DFT results

Q: What does MACE-MPA-0 (machine-learned potential) give for TiNbRu2 [P4/mmm]?
A: The enthalpy of formation is -0.49 eV per atom.

Task: estimate the DFT (PBE) result for wolframite-type ScTaO4 [No. 13].
Answer: enthalpy of formation -3.19 eV per atom